Simulation summary

Crystal	Symmetry	Case	Theory	Remark	Result
Bi2MgO4	C2/m	Bi on Mg's site	DFT-HSE06	-	transition level above valence band (+3/+1) 1.27 eV; transition level below conduction band (+3/+1) 1.95 eV
orthorhombic ordered Hf0.5Zr0.5O2	No. 65	Fe substituting for Hf	DFT-HSE06	further charges may be stable	emission width at 300 K (hole capture at charge -2) 0.70 eV
triclinic Sr3Ga4O9	No. 2	Li substituting for Sr, 2i Wyckoff site with reduced coordinates (0.06, 0.05, 0.19)	r²SCAN with HSE06 band edges	-	emission width at 300 K (electron capture at charge 0) 0.64 eV
tetragonal ordered CuIn0.5Al0.5Te2(101) slab	No. 82	Cu termination above Te, from the bulk band edges	r²SCAN+rVV10	-	electron affinity 3.92 eV
monoclinic NiPtSi2	No. 11	neutral Si vacancy, Wyckoff 2e, x = 0.16, y = 0.25, z = 0.92, silicon-rich growth conditions	DFT-r2SCAN	-	formation energy 1.05 eV
Nb2AlC MAX phase	No. 194	neutral C vacancy, C-rich chemical potentials	DFT-r2SCAN	-	unrelaxed formation energy 2.57 eV; change of net moment 0.0 μB
monoclinic ordered AgBSe0.5S1.5	No. 5	Se on the B site	r²SCAN with HSE06 band edges	-	unpaired electrons (charge +1) 0.00; unpaired electrons (charge 0) 1; unpaired electrons (charge -1) 0.00; unpaired electrons (charge -2) 1; unpaired electrons (charge -3) 0.00
6H-RbMgF3	-	native Mg interstitial	r²SCAN with HSE06 band edges	further charges may be stable	emission width at 300 K (hole capture at charge +1) 0.75 eV
tetragonal Ag3CuIn4Te8(101) slab	No. 81	Ag termination above Ag and 2 Te, from the bulk band edges	DFT-HSE06	-	electron affinity 4.36 eV
tetragonal Th2Ge(100) slab	No. 140	Th termination above Ge	DFT-r2SCAN	-	outer atoms move out from slab middle (Th) -0.25 Å
hexagonal Ca3AgAl3Ge2(0001) slab	No. 189	Ca3Ag termination above Al3Ge2 and, on the other side, Al3Ge2 termination above Ca3Ag	DFT-r2SCAN	-	mean surface energy 1.43 J/m²; mean tensile surface stress averaged over directions 1.0 N/m
monoclinic Nd(IO3)3	No. 14	S substituting for O, 4e (0.33, 0.59, 0.88), μi from equilibrium with the host's decomposition phases	r²SCAN with HSE06 band edges	further charges may be stable	formation energy with Fermi level at valence band top (charge +3) 3.84 eV; formation energy with Fermi level at valence band top (charge +2) 5.83 eV; formation energy with Fermi level at valence band top (charge +1) 7.47 eV; formation energy with Fermi level at valence band top (charge 0) 8.52 eV
tetragonal ordered AgIn0.5Al0.5Se2	No. 82	hole self-trapping	r²SCAN+rVV10	no self-trapped carrier was found	trapping energy 0.00 eV
Zn2Si2As3P	C2	P vacancy	r²SCAN with HSE06 band edges	further charges may be stable	unpaired electrons (charge +1) 0.00; unpaired electrons (charge -1) 0.00; unpaired electrons (charge -2) 1
MgO	Fm-3m	Co on Mg's site	DFT-HSE06	-	transition level above valence band (+2/+1) 0.32 eV; transition level below conduction band (+2/+1) 6.22 eV; transition level above valence band (+1/0) 1.63 eV; transition level below conduction band (+1/0) 4.91 eV; transition level above valence band (0/-1) 5.14 eV; transition level below conduction band (0/-1) 1.40 eV
cubic Y2O3	-	Si substituting for O	r²SCAN with HSE06 band edges	-	unpaired electrons (charge +4) 0.00; unpaired electrons (charge +3) 1; unpaired electrons (charge +2) 0.00; unpaired electrons (charge 0) 0.00; unpaired electrons (charge -2) 0.00